crystal & space group & case & theory & remark & result \\
\hline
the reaction AlH(CH3)Cl* → AlH(CH3)* + Cl* on Al/Co-terminated CoAl(110) & - & - & rev-vdW-DF2 & - & Al-Cl distance in the transition state (breaking bond) 2.54 Å; magnitude of the transition state's imaginary frequency (rigid slab) 65 cm-1; net Bader charge on the adsorbate in the transition state 0.05 e; zero-point correction to the forward barrier -0.01 eV \\
β-Si3N4(0001) with 6.0 OH/nm² and 6.0 NH/nm² & - & reaction N-H* + Mo(NMe2)4 → N-Mo(NMe2)3* + HNMe2 (Mo(NMe2)4 = tetrakis(dimethylamido)molybdenum), 1.50 nm² slab cell, gas phase at 10 Pa & transition-state theory on HSE06-D3(BJ)//r2SCAN+rVV10 & r2SCAN+rVV10 missed its lab check on sticking probabilities; a higher saddle may lie on the way; a structure isn't fully relaxed; an unconfirmed saddle; its electronic state is in doubt; other bonds change too; the product isn't quite the equation's; the slab has a lower form; with estimated vibrations & log10 of the net rate per site in s⁻¹, ignoring competing reactions (150 °C) -9.0; log10 of the net rate per site in s⁻¹, ignoring competing reactions (250 °C) -8.0; log10 of the net rate per site in s⁻¹, ignoring competing reactions (350 °C) -7.4; log10 of the net rate per site in s⁻¹, ignoring competing reactions (450 °C) -6.9 \\
SiH + O⁺ dissociation channel of the isolated, rearranged Si(O)H⁺ ion & - & - & ωB97M-V//ωB97X-D3(BJ) & not checked against measurements & dissociation energy at 0 K 13.75 eV \\
gas-phase reaction SnEt3 → SnEt2 + Et & - & - & ωB97M(2)//PBE0-D3(BJ) & - & bond dissociation enthalpy at 298 K 156.2 kJ/mol \\
gaseous TaEt & - & - & ωB97M-V//PBE0-D3(BJ) & - & energy of the quintet relative to the triplet 44.3 kJ/mol; energy of the broken-symmetry singlet relative to the triplet 30.7 kJ/mol \\
hcp Ru(0001) / one sheet of graphene / fcc Rh(111) junction & - & listed from the bottom up, matched at 13:16:13 surface cells, strained by up to 0.8%, each crystal's close-packed rows turned from the last one's by 14° then 14°, taking the sheet's zigzag rows & PBEsol + Landauer transport & the same calculation in r2SCAN missed its lab check on sharp joins of pure metals; an idealized interface; a layer is distorted or partly rebuilt & specific resistance 1.97 fΩ m²; mean electron reflection probability (incident from the lower Ru) 76.1 %; mean electron reflection probability (incident from the upper Rh) 81.7 %; Landauer conductance per area 0.4014 ×10¹⁵ S/m² \\
C & Fd-3m & Hg on C's site, net spin 2 μB at charge 0 and 1 μB at charge -1 & DD-r2SCAN & the spin is unsure; such values missed their lab check & emission width at 0 K (electron capture at charge 0) 0.17 eV; emission width at 0 K (hole capture at charge -1) 0.18 eV \\
4H-silicon carbide & - & Be_C, 4H structure, k site of the C sublattice, defect charge -2, 1e20 defects per cm³, phonon-carrier scattering excluded, isotropic average & r2SCAN + T-matrix and Boltzmann transport & this method missed its lab check on dopants that give free carriers; the defect's scattering is probably a little low; the change in the bonds probably reaches beyond the atoms calculated & reduction of the lattice thermal conductivity at 300 K 36 %; added thermal resistivity at 300 K 1.3 m K/kW \\
reaction of [Zn(NH2OH)(H2O)5]²⁺ with NH2OH in water to give [Zn(NH2OH)2(H2O)4]²⁺ and H2O & - & ligand, in any protonation state: hydroxylamine & r2SCAN-D4/SMD//B3LYP-D4 with 12 explicit outer waters & the same calculation in ωB97M-V/SMD missed its lab check; the method's mean absolute error on like measurements is 1.9 log units & log10 of the binding constant at 25 °C 4.3 \\
bare W(110) surface & - & MoO2Cl2 adsorbed on a full inhibitor layer of dichlorodimethylsilane (bound by SiMe2Cl2 → SiC2H6* + 2 Cl*; 2.0 per nm²), less one molecule per cell,, 1.48 nm² surface unit cell & r2SCAN+rVV10 & not checked against measurements & molecular adsorption energy (negative if bound) -5.02 eV \\
niobium phosphide (NbP) & I4_1md & freestanding nanowire (growth direction [100], diameter 0.49 nm), 4-atom Nb2P2 repeat unit, axial transport at 300 K & PBEsol on rescaled r2SCAN geometries & not checked against measurements & ballistic conductance (Fermi level shifted by -0.2 eV) 1.98 G₀; ballistic conductance (Fermi level shifted by -0.1 eV) 1.24 G₀; ballistic conductance (Fermi level shifted by +0.1 eV) 0.914 G₀; ballistic conductance (Fermi level shifted by +0.2 eV) 1.01 G₀ \\
gas-phase dissociation WO(OMe)2⁻ → WO(OMe) + OCH3⁻ & - & - & ωB97M-V//ωB97X-D3(BJ) & not checked against measurements & dissociation energy at 0 K 3.94 eV \\
pristine Co(0001) & - & surface Co atom (bonded to 9 Co, and to F and Cl of the adsorbate; 0.2 Å above the adsorbate-free surface's top heavy atom) beside reacted ClF3 (split into Cl (on Co) and 3 × F (on Co)), adsorbate coverage of 1.19 per nm² & r2SCAN+rVV10 & other products may be lower & shortest bond length Co-Co 2.43 Å; longest bond length Co-Co 2.60 Å; bond length Co-F (to the adsorbate) 2.10 Å; bond length Co-Cl (to the adsorbate) 2.41 Å \\
amorphous InGaZnO4 with a low mass density of 5.24 g cm⁻³ & - & In atom (bonded to 5 O; 2.68 Å from the defect) at interstitial H (charge +1; as a hydroxyl; nearest metals Zn at 2.4 Å, Zn at 2.4 Å, In at 2.7 Å, In at 2.7 Å and In at 2.7 Å) & HSE06 on r2SCAN geometries & such values missed their lab check, which had only other elements; a learned potential made the glass & quadrupole coupling C_Q of ¹¹⁵In 426 MHz \\
butanal adsorbed on bare θ-TaN(0001), ending in Ta & - & coverage 1.12 per nm², intact & r2SCAN+rVV10 & the surface is metastable, as it has a lower form & shortest bond from adsorbate C to surface Ta 2.28 Å; shortest bond from adsorbate O to surface Ta 2.11 Å; shortest bond from adsorbate H to surface Ta 2.01 Å; largest change in C-O bond length on adsorption 0.242 Å; largest change in C-H bond length on adsorption 0.045 Å; largest change in C-C bond length on adsorption 0.012 Å \\
amorphous indium gallium zinc oxide with an atomic ratio of In:Ga:Zn = 1:3:2 & - & Zn atom (bonded to 4 O; 2.62 Å from the defect) at an O vacancy (charge +2; the missing O was bonded to 1 Ga and 2 Zn; nearest metals Zn at 2.4 Å, Zn at 2.6 Å, Ga at 2.8 Å, Ga at 3.4 Å and Ga at 3.4 Å) & LAK on r2SCAN geometries & such values missed their lab check; a learned potential made the glass & quadrupole coupling C_Q of ⁶⁷Zn -32.2 MHz \\
the gas-phase dissociation Hf(vinyl)(OMe)3 → Hf(vinyl)(OMe)2 + OCH3 & - & - & B2GP-PLYP-D3(BJ)//ωB97X-D3(BJ) & not checked against measurements & bond dissociation energy at 0 K 5.37 eV \\
gaseous BMe2(NEt2) & - & - & PBE0-D3(BJ) & - & dipole moment 1.31 D; HOMO energy -6.83 eV; calculated HOMO-LUMO gap 6.63 eV; zero-point energy 573.0 kJ/mol; standard entropy at 298 K 427 J/(mol K); harmonic wavenumber of the strongest infrared band 1533 cm-1 \\
*NH2N → *NHN + *H over Ir(211) & - & - & harmonic transition-state theory on RPBE//rev-vdW-DF2 & - & log10 of the forward rate constant in s⁻¹ (200 °C) 4.1; log10 of the forward rate constant in s⁻¹ (300 °C) 5.6; log10 of the forward rate constant in s⁻¹ (400 °C) 6.6; log10 of the backward rate constant in s⁻¹ (300 °C, per site at unit coverages) 1.6 \\
amorphous In-Ga-Zn oxide (In:Ga:Zn = 2:2:1) & - & In atom (bonded to 5 O; 3.58 Å from the defect) at interstitial H (charge -1; as a hydroxyl; nearest metals In at 2.5 Å, Zn at 2.5 Å, In at 2.9 Å, Zn at 3.0 Å and In at 3.2 Å) & HSE06 on r2SCAN geometries & such values missed their lab check, which had only other elements; a learned potential made the glass; metals trap two of the electrons, and in HSE06 such forms are almost never as stable as charge +1; includes a lasting rearrangement of the glass & quadrupole coupling C_Q of ¹¹⁵In 217 MHz \\
TiN(111), with a full layer of O in the places of the next N, and H on one O in three, carrying the product of O-H* + MoO2Cl2 → O-MoO2Cl* + HCl & - & reaction MoO2Cl* + H2 → MoHO2* + HCl, 0.93 nm² surface unit cell & r2SCAN+rVV10 & not checked against measurements; a structure isn't fully relaxed & transition-state energy (relative to the separated reactants) 1.60 eV; reaction energy (from the separated reactants to the adsorbed products) 1.13 eV; desorption energy of the gaseous product 0.27 eV \\
a 4-atom Sb cluster on bare AlN(10-10) & - & lowest form found, unreacted with the surface & HSE06+D3(BJ)//r2SCAN+rVV10 & the same calculation in r2SCAN+rVV10 missed its lab check & binding energy per atom against isolated adatoms (positive if bound) 0.97 eV; binding energy per atom against free atoms (positive if bound) 3.50 eV; energy to split into adsorbed clusters of 2 and 2 atoms 0.78 eV \\
α-quartz silica & P3_221 & O_i-Ge_Si, charge +2, spin 1, about C1 symmetry, nucleus: O with 2 Si at 1.61 to 1.62 Å, 2.81 Å from the atom with the most spin & PBEsol on HSE06 geometries & - & isotropic ¹⁷O hyperfine coupling a -1.01 MHz; axial ¹⁷O hyperfine coupling b (A∥ = a + 2b) -1.98 MHz; quadrupole coupling eQVzz/h of ¹⁷O -5.05 MHz; net spin on the atom (in its Voronoi cell) 0.021 electrons \\
Hf0.5Zr0.5O2:Ti (Pca2₁, Ti on 6.25% of cation sites) & - & +1% biaxial strain relative to the polar phase's (001) plane, lowest-energy orientation for this phase, one Hf15Zr15Ti2O64 SQS cell & LDA & not checked against measurements & shortest edge of the pseudocubic cell 4.948 Å; middle edge of the pseudocubic cell 5.026 Å; longest edge of the pseudocubic cell 5.237 Å \\